formula  symmetry  system  functional  remark  result
reaction Ru(tmm)(CO)3(g) + 3 O2(g) → Ru(s) + 2 CO2(g) + 5 CO(g) + 3 H2(g)  -  tmm: trimethylenemethane  CCSD(T) with measured sublimation enthalpies  -  enthalpy of reaction at 298 K -9.95 eV
stack of MoSe2, WSe2 and WSe2 (bottom to top) in AbA BcB AbA stacking  -  atomic planes listed from the bottom, A/B/C for anions, layers strained to share one in-plane unit cell  DFT-LDA  not checked against measurements  lattice constant 3.250 Å; dipole potential step (upper vacuum relative to lower vacuum) 43.7 mV; perpendicular 2D polarization P_⊥ (positive from bottom to top) 0.387 pC/m
aqueous conversion of [In(HPO4)(H2O)5]⁺ (octahedral, singlet, ligand bound by 1 phosphoryl O, protonated at phosphoryl O) to [In(HPO4)(H2O)4]⁺ (octahedral, singlet, ligand bound by 2 phosphoryl O, protonated at phosphoryl O)  -  balanced by liquid water; ligand, in any protonation state: phosphate  ωB97M-V/SMD//B3LYP-D4 with no outer waters  not checked against measurements  standard Gibbs energy difference (products − reactants) at 25 °C 11.6 kJ mol⁻¹
polar orthorhombic HfO2 (space group Pca2_1) with 12.5% of the cations replaced by Ga and 12.5% by Nb  -  σ = 0, single SQS configuration, Hf24Ga4Nb4O64  DFT (PBEsol)  not checked against measurements  a-axis length 5.251 Å; b 4.964 Å; lattice constant c 5.010 Å
bare CoSi2(111) slab whose topmost trilayer is Si–Co–Si  -  Cl atom (bonded to Si and Co of the surface) of reacted TiCl4 (split into Cl3Ti (on Co and Si) and Cl (on Co and Si)), at a coverage of 0.91/nm²  r2SCAN on r2SCAN+rVV10 geometries  other products may be lower  ground-state q_Bader(Cl) -0.66 e; Bader charge on Cl in the core-hole state, including the charge of the hole -0.09 e; number of electrons gained by the adsorbate on core-hole formation from Bader analysis, which overestimates the charge transfer 0.51
bare Rh(111)  -  F atom (bonded to N; one of 3 alike) of intact adsorbed NF3, coverage 1.01 per nm²  r2SCAN ΔSCF on r2SCAN+rVV10 geometries  not checked against measurements; at best metastable, as a reacted form is lower  F 1s CLS vs. N-bonded F in gas-phase NF3 (WF of the adsorbate-free surface added) -4.11 eV; F 1s binding-energy shift excluding final-state relaxation, relative to F bound to N in gaseous NF3 and aligned to the vacuum level by adding the adsorbate-free work function 0.32 eV; final-state term of ΔBE(F 1s) vs. F bonded to N in gas-phase NF3, after adding the work function Φ of the adsorbate-free surface -4.43 eV
bare TiN(100)  -  (cyclopentadienyl)trimethoxohafnium adsorbed, 1.16 nm² cell  r2SCAN+rVV10  not checked against measurements; crowded by its periodic images  adsorption energy for molecular (undissociated) adsorption, negative if favourable -3.41 eV
the aqueous cleavage of the Ge-H bond of GeH(GeH3)2-H (a cluster model of germanium) by water  -  no further explicit waters, etchant at 1 mol/L, direct path with no adduct  ωB97M-V/C-PCM//B3LYP-D4  this method missed its lab check; the change with temperature is unreliable; ωB97M-V's barriers for Ge and SiGe are far above those from measured etch rates  log10 of the Eyring rate constant per bond (s⁻¹) in pure water at 80 °C -19.3; log10 of the Eyring rate constant per bond (s⁻¹) in pure water at 160 °C -14.2
single Cu adatom on 4H-SiC(0001), with one H on each top Si atom  -  adsorbed without reacting with the surface  DFT (PBEsol)  the same calculation in r2SCAN+rVV10 missed its lab check  energy released on adsorbing a free atom from vacuum (positive if exothermic) 1.02 eV
gas-phase adduct of Pt(CH3)2 with HI preceding oxidative addition to form PtH(CH3)2I  -  spin multiplicity 1  PBE0-D3(BJ)//ωB97X-D3(BJ)  not checked against measurements  H(298 K) − ΣH(free reactants, 298 K) -53.6 kJ mol⁻¹
polar orthorhombic Hf0.5Zr0.5O2 (space group Pca2_1) with 6.25% of the cations replaced by La and 6.25% by Ta  -  (001)-oriented film at 0% biaxial strain, single Hf14Zr14La2Ta2O64 special quasirandom structure  r2SCAN+rVV10  -  unit-cell volume per cation site 34.13 Å³; average polar distortion amplitude per anion, measured from the fluorite positions 0.278 Å; mean in-plane stress (tensile positive) 0.1 GPa
GaF3(01-12) at its fivefold site  -  reaction Ga* + 3 F* + Hacac(g) → Ga vacancy + GaF2(acac)(g) + HF(g) at a top Ga atom (originally bonded to 5 F), 2.01 nm² cell  rev-vdW-DF2//r2SCAN+rVV10  r2SCAN+rVV10 missed its lab check on which materials etch  net reaction energy per atom removed 2.82 eV
V_O near the interfaces of a Hf0.5Zr0.5O2/SiO2 bilayer on Si(001)  -  0.9 Å into the amorphous Hf0.5Zr0.5O2 from interface 3, the second interface of SiO2 with Hf0.5Zr0.5O2, at a site bonded to 1 Si + 2 Zr  HSE06 hybrid DFT  one site in one model; one charge is only metastable; the glass itself may hold the carrier; includes a wider rearrangement of the stack; not converged with the cell's size; a lower structure may be missing; this method missed its lab check  (+2/+1) charge transition level above the Si VBM 1.70 eV; E_CBM(Si) − ε(+2/+1) -0.58 eV; (+2/+1) charge transition level above the a-Hf0.5Zr0.5O2 VBM 4.98 eV; separation between the amorphous Hf0.5Zr0.5O2 conduction-band edge and the +2/+1 trap level, E_C − E_t 0.33 eV; (+2/+1) charge transition level above the a-SiO2 VBM 5.56 eV; separation between the amorphous SiO2 conduction-band edge and the +2/+1 trap level, E_C − E_t 1.91 eV
one Na atom on free-standing pristine monolayer 1H-WS2  -  where it lands  r2SCAN+rVV10  this method missed its lab check  absolute out-of-plane displacement from the sheet mid-plane 3.60 Å
gaseous BHBr  -  name: bromohydridoboron  ωB97M-V//ωB97X-D3(BJ)  -  B 2p component of the MO hosting the attached electron after geometry relaxation of the anion 47 %; B 2s component of the MO hosting the attached electron after geometry relaxation of the anion 31 %; Br 4p component of the MO hosting the attached electron after geometry relaxation of the anion 11 %; H 1s component of the MO hosting the attached electron after geometry relaxation of the anion 4 %; fraction of the relaxed anion's excess-electron orbital outside the occupied free-atom shells 7 %; root-mean-square orbital radius r_rms of the excess electron (relaxed anion) 1.7 Å
gas-phase reaction FeCp2 + NH3 → FeCp(NH2) + CpH  -  -  ωB97M(2)//PBE0-D3(BJ)  not checked against measurements; the saddle lies below the separated products; far from the other functionals; the products need a change of spin; the barrier from the reactants' complex may be much higher  ΔH‡ (298 K), one step, relative to separated reactants 339.1 kJ mol⁻¹
H_i in a-In-Ga-Zn-O (In:Ga:Zn = 5:1:3)  -  q = -1, H–Zn = 1.68 Å, H–In = 1.94 Å, nearest O at 2.27 Å from H  r2SCAN meta-GGA  a learned potential made the glass; this method's wavenumbers just missed their lab check  top harmonic frequency among the H vibrations 1323 cm-1; H Bader charge -0.42 e
bare Mo(110)  -  surface Mo atom (bonded to 10 Mo, and to F and N of the adsorbate; 0.1 Å above the adsorbate-free surface's top heavy atom) beside reacted NF3 (split into N (on Mo) and 3 × F (on Mo)), coverage 0.89 per nm²  PBEsol ΔSCF on r2SCAN+rVV10 geometries  its lab check passed, but had no case like this; other products may be lower  Mo 3d5/2 XPS peak position on a Fermi-referenced binding-energy scale calibrated with one measured line 227.98 eV; E_B(Mo 3d5/2) − E_B(substrate Mo 3d5/2) 0.08 eV
•Si≡Si3 defect near the SiO2/Si(001) interface in model 3  -  0.8 Å into the Si from interface 2, total charge +1, reaction: Si-H + H in a bond of the channel → bare Si + H2  HISS  one path at one site in one model; the H2 is bound to the site; the reactants have a lower arrangement; the same calculation in HSE06 missed its lab check  energy barrier from the initial state to the transition state 0.99 eV; energy of reaction (final minus initial state) 0.56 eV
bare non-crystalline InGaZnO4  -  C atom (in C2H6N; bonded to 3 H and N; one of 2 alike) of the adsorbed product of the step Ta(NMe2)5 → Ta(NMe2)4* + NMe2*, at a coverage of 0.86/nm²  PBEsol ΔSCF on r2SCAN+rVV10 geometries  not checked against measurements; one small patch, and a learned potential made the glass; the product may have lower forms  core-level C 1s binding-energy shift (relative to C bonded to 3 H and N in gaseous Ta(NMe2)5) 0.38 eV
ordered Hf0.5Zr0.5O2  Pc  germanium dopant on a hafnium site, polar orthorhombic phase, Hf and Zr in alternate (001) planes, charge +1, spin 1/2, about C1 symmetry, nucleus: Zr with 7 O at 2.01 to 2.39 Å, 2.39 Å from the atom with the most spin  PBEsol on HSE06 geometries  -  ⁹¹Zr nuclear quadrupole coupling constant (NQCC) -48.0 MHz; Voronoi spin population of the atom -0.004 electrons
hydroxylated α-cristobalite SiO2(101) (single silanols, 4.9 OH/nm²)  -  W atom (in C8H19N2OW; bonded to 2 N and O, and to O of the surface) of the adsorbed product of the step O-W(NtBu)2(NMe2)* + H2O → O-W(NtBu)2(OH)* + HNMe2 (earlier: W(NtBu)2(NMe2)2 binds at O-H and loses NMe2 as HNMe2), at a coverage of 0.61/nm²  r2SCAN ΔSCF on r2SCAN+rVV10 geometries  its lab check passed, but had no case like this; its calibration, in a metal, may not carry over; the product may have lower forms; less sure for a transition metal in a compound  W 4f7/2 binding energy (referenced to the vacuum level of the adsorbate-free surface, calibrated to one measured line) 39.36 eV
RuO2F2 + O channel of gas-phase RuO3F2 dissociation  -  -  ωB97M-V//ωB97X-D3(BJ)  not checked against measurements; unsure, as CCSD(T) disagrees; spin-contaminated  bond dissociation energy at 0 K 1.44 eV
NiSi2  Fm-3m  off-center Cl on Ni's site  RPBE  not checked against measurements; the real crystal may never be dilute in its defects  formation energy above that of the most favorable Cl site, at the Ni-rich extreme where the formation energy of a native defect falls to zero 2.04 eV; formation energy above that of the most favorable Cl site, at the Si-rich extreme where the formation energy of a native defect falls to zero 0.07 eV; formation energy relative to the most stable Cl site, at the midpoint of the chemical potential range 1.05 eV
Rh(C2H4)2Cp adsorbed on Al/Rh-terminated RhAl(110)  -  -  detailed balance with unit sticking on rev-vdW-DF2  this method missed its lab check on binding energies  log₁₀ of the desorption rate coefficient in s⁻¹ at 200 °C 9.6; log₁₀ of the desorption rate coefficient in s⁻¹ at 300 °C 10.8; log₁₀ of the desorption rate coefficient in s⁻¹ at 400 °C 11.7
isolated slab with 4 metal-atom layers built from bulk Fm-3m HfO2 in the (100) orientation  -  without adsorbed species  r2SCAN+rVV10  not checked against measurements; the film left that phase as it relaxed, and what it became depends on the search  mean bond length of surface oxygen with 2 cation neighbours 2.01 Å; mean net Bader charge of surface O coordinated to 2 metal atoms -1.27 e; mean bond length of surface oxygen with 3 cation neighbours 2.05 Å; mean net Bader charge of surface O coordinated to 3 metal atoms -1.28 e; mean bond length of surface oxygen with 4 cation neighbours 2.22 Å; mean net Bader charge of surface O coordinated to 4 metal atoms -1.35 e
bare GaN(10-10)  -  etch step (*Cl)2(*N)GaCl → the surface without it + GaCl3(g) (GaCl3 leaving; once the site has reacted with 3 Cl2), 0.99 nm² cell  r2SCAN+rVV10  it's only for a move to another site; the saddle may be that of another motion  change in outward dipole moment per cell from the initial surface to the transition state -0.24 e Å
one Li atom on free-standing monolayer 1H-MoS2 with two neighbouring empty S columns  -  -  rev-vdW-DF2 on r2SCAN+rVV10 geometries  not checked against measurements  out-of-plane migration barrier through the layer from the landing site 2.52 eV
unsaturated Si bond with three Si back-bonds near the SiO2/Si0.75Ge0.25(001) interface, Si0.75Ge0.25 being strained to Si  -  0.8 Å into the Si0.75Ge0.25 from interface 2, total charge 0, reaction: Si• + HF → Si-F + H  HSE06 hybrid DFT  one path at one site in one model; the released atom ends up bonded, not free; not checked against measurements  energy of the initial state with respect to the neutral dangling bond plus free HF 0.04 eV; transition-state energy, E_TS, with the bare neutral dangling bond and HF in the gas phase as the energy zero 1.13 eV; total-energy change from separated reactants to separated products 0.45 eV
(2×1) phase of H-covered Si(001)  -  band of the symmetric B-H stretch of BH2 bonded to two Ge (one mode per cell) at the reacting site after the step BH3(g) + H* → BH2* + H2(g) (at a surface Ge atom next to Ge), 2.4 nm² surface cell  rev-vdW-DF2  not checked against measurements; the product may have lower forms  out-of-plane IR intensity per cell 20 km/mol
V_O in amorphous In-Ga-O (In:Ga = 1:5 at. ratio)  -  mean over samples, Fermi level at the conduction band minimum, against ½O2  DD-PBE0  a learned potential made the glass; not checked against measurements  formation plus migration energy for long-range diffusion, from the lowest-energy site, charge state +2 5.46 eV
gas-phase addition reaction of VOCl3 with N2H4 giving V(NH2NH)(OH)Cl3  -  -  transition-state theory with Eckart tunneling on ωB97M-V//ωB97X-D3(BJ)  not checked against measurements; may be far slower at low pressure  decadic logarithm of the reaction rate constant in cm³ per molecule per second at 100 °C in the high-pressure limit -28.2; decadic logarithm of the reaction rate constant in cm³ per molecule per second at 200 °C in the high-pressure limit -25.6; decadic logarithm of the reaction rate constant in cm³ per molecule per second at 300 °C in the high-pressure limit -23.8; decadic logarithm of the reaction rate constant in cm³ per molecule per second at 400 °C in the high-pressure limit -22.4